First-principles data

| crystal | space group | case | theory | result |
|---|---|---|---|---|
| GaBNP | P-6m2 | +1.2% (0001) biaxial strain | PBE+D3(BJ) | energy difference ΔE with respect to the unstrained lattice 7.246 meV/atom; average in-plane stress (tensile positive) 6.427 GPa |
| ordered CdS0.8Se0.2 | R3m | -0.8% (10-10) biaxial strain | PBEsol | energy difference ΔE with respect to the unstrained lattice 0.978 meV/atom; average in-plane stress (tensile positive) -0.631 GPa |
| In2SSe2 | P-3m1 | +2% biaxial strain in the (0001) plane | r2SCAN+D3(BJ) | energy difference ΔE with respect to the unstrained lattice 7.679 meV/atom; average in-plane stress (tensile positive) 2.413 GPa |
| gadolinium aluminate | R-3c | +3% uniaxial strain parallel to [1-100] | MACE-MPA-0+D3(BJ) (machine-learned potential) | energy difference ΔE with respect to the unstrained lattice 8.224 meV/atom; uniaxial stress (+ tensile, − compressive) 8.396 GPa |